DFT results

HSE06 hybrid DFT run on quartz (O2Si) in #154, bromine at the oxygen position, overall spin moment 0 μB when the defect charge is +1, 1 μB when it is 0 (remark: from an extrapolated curve; such values missed their lab check) finished: relaxation energy (charge 0, from the geometry of charge +1) = 4.07 eV
HISS run on 4H-CSi, rhodium at the silicon position, h configuration on the Si sublattice, M(q = 0) = 1 μ_B, M(q = -1) = 2 μ_B (remark: such values missed their lab check) finished: relaxation energy (charge 0, from the geometry of charge -1) = 0.35 eV, Huang Rhys factor (charge 0, from the geometry of charge -1) = 5.0, effective phonon energy (charge 0, along the 0/-1 configuration coordinate) = 63 meV, relaxation energy (charge -1, from the geometry of charge 0) = 0.36 eV, Huang Rhys factor (charge -1, from the geometry of charge 0) = 5.0, effective phonon energy (charge -1, along the 0/-1 configuration coordinate) = 64 meV
DD-r2SCAN run on diamond cubic Si in Fd-3m, Pd on Si's site, net spin 1 μB at charge +1 and 0 μB at charge 0 (remark: the spin is unsure; such values missed their lab check) finished: relaxation energy (charge +1, from the geometry of charge 0) = 0.15 eV, Huang Rhys factor (charge +1, from the geometry of charge 0) = 12, effective phonon energy (charge +1, along the +1/0 configuration coordinate) = 13 meV, relaxation energy (charge 0, from the geometry of charge +1) = 0.19 eV, Huang Rhys factor (charge 0, from the geometry of charge +1) = 10, effective phonon energy (charge 0, along the +1/0 configuration coordinate) = 18 meV
r2SCAN meta-GGA run on monoclinic HfO2 in P21/c, interstitial O, net spin 1 μB at charge -1 and 0 μB at charge -2 (remark: one charge is never the lowest (negative U); from an extrapolated curve; such values missed their lab check) finished: relaxation energy (charge -1, from the geometry of charge -2) = 1.33 eV, Huang Rhys factor (charge -1, from the geometry of charge -2) = 48
DD-r2SCAN run on α-Al2O3, yttrium at the aluminum position, overall spin moment 1 μB when the defect charge is +1, 0 μB when it is 0 (remark: such values missed their lab check) finished: relaxation energy (charge +1, from the geometry of charge 0) = 1.45 eV, Huang Rhys factor (charge +1, from the geometry of charge 0) = 25, effective phonon energy (charge +1, along the +1/0 configuration coordinate) = 49 meV, relaxation energy (charge 0, from the geometry of charge +1) = 1.91 eV, Huang Rhys factor (charge 0, from the geometry of charge +1) = 31, effective phonon energy (charge 0, along the +1/0 configuration coordinate) = 55 meV
r2SCAN meta-GGA run on β-N4Si3, nitrogen on the silicon site, overall spin moment 0 μB when the defect charge is -1, 1 μB when it is -2 (remark: such values missed their lab check) finished: relaxation energy (charge -1, from the geometry of charge -2) = 0.96 eV, Huang Rhys factor (charge -1, from the geometry of charge -2) = 12, effective phonon energy (charge -1, along the -1/-2 configuration coordinate) = 73 meV, relaxation energy (charge -2, from the geometry of charge -1) = 0.93 eV, Huang Rhys factor (charge -2, from the geometry of charge -1) = 12, effective phonon energy (charge -2, along the -1/-2 configuration coordinate) = 70 meV
HISS run on α-GaN, iridium interstitial, overall spin moment 1 μB when the defect charge is +2, 0 μB when it is +1 (remark: one charge is never the lowest (negative U); such values missed their lab check) finished: relaxation energy (charge +2, from the geometry of charge +1) = 0.62 eV, Huang Rhys factor (charge +2, from the geometry of charge +1) = 14, effective phonon energy (charge +2, along the +2/+1 configuration coordinate) = 39 meV, relaxation energy (charge +1, from the geometry of charge +2) = 0.70 eV, Huang Rhys factor (charge +1, from the geometry of charge +2) = 14, effective phonon energy (charge +1, along the +2/+1 configuration coordinate) = 46 meV
HISS run on GaInO4Zn in #10, fluorine interstitial, ordered cation arrangement, net magnetization 3 μB (q = +2), 2 μB (q = +1), local-minimum rather than ground-state structure for q = +1 (remark: the same atoms are lower as another defect; from an extrapolated curve; such values missed their lab check) finished: relaxation energy (charge +2, from the geometry of charge +1) = 1.24 eV, Huang Rhys factor (charge +2, from the geometry of charge +1) = 44
r2SCAN meta-GGA run on zinc-blende Si0.5Ge0.5, native germanium interstitial, ordered compound, not a random alloy, M_tot(q = +1) = 1 μB, M_tot(q = 0) = 0 μB, q = +1 in a local, not global, energy minimum (remark: one charge is never the lowest (negative U); the same atoms are lower as another defect; one charge would lose its carrier to a band; such values missed their lab check) finished: relaxation energy (charge 0, from the geometry of charge +1) = 0.41 eV
r2SCAN meta-GGA run on sinoite (N2OSi2), vacant nitrogen site, overall spin moment 1 μB when the defect charge is 0, 0 μB when it is -1 (remark: the same atoms are lower as another defect; such values missed their lab check) finished: relaxation energy (charge 0, from the geometry of charge -1) = 1.19 eV, Huang Rhys factor (charge 0, from the geometry of charge -1) = 24, effective phonon energy (charge 0, along the 0/-1 configuration coordinate) = 43 meV, relaxation energy (charge -1, from the geometry of charge 0) = 1.27 eV, Huang Rhys factor (charge -1, from the geometry of charge 0) = 23, effective phonon energy (charge -1, along the 0/-1 configuration coordinate) = 49 meV